Formula  Space group  Theory  States at the Fermi level [per eV per atom]
Zr6PdAl2 intermetallic  P-62m  r²SCAN  0.99
In5Ga2Bi2 intermetallic  Cmce  r²SCAN+rVV10  0.46
yttrium nickel indium silicide (Y4Ni2InSi4)  C2/m  r²SCAN  0.30
MnRu4Al5 intermetallic  P4/mmm  r²SCAN  0.61
SrLa2GeN  P4/mmm  r²SCAN+rVV10  0.43
iron germanide (Fe3Ge2)  P-6m2  r²SCAN  0.48
LaSc3Ag2 intermetallic  P4/mmm  r²SCAN  0.76
Sc2Rh3In2  R-3m  r²SCAN  0.47
Gd4CoAt5  P-1  r²SCAN+rVV10  0.14
Ti2Cu intermetallic  Cmcm  r²SCAN  0.97
TiV2Ir intermetallic  P42/mmc  r²SCAN  0.63
PuHSe  P-6m2  r²SCAN  0.13
Sr3Pd2Ga intermetallic  Pnma  r²SCAN  0.63
scandium titanium nitride (ScTi5N4)  C2/m  r²SCAN  0.40
Y2FeCoSi2  P-4m2  r²SCAN  0.52
magnesium tungsten boride (MgWB4)  Immm  r²SCAN  0.19
EuYbSi4N7  P63mc  r²SCAN  0.65
TaCoIrZn intermetallic  F-43m  r²SCAN  0.31
CaMg3 intermetallic  Fm-3m  r²SCAN  0.46
TiTaMnRu intermetallic  F-43m  r²SCAN  0.25
Rh2IrGa4  Cmmm  r²SCAN  0.38
MgTiRh2 intermetallic  Fm-3m  r²SCAN  0.14
CaLa3Cu4 intermetallic  P4/mmm  r²SCAN  0.79
Y2In  P63/mmc  r²SCAN  0.82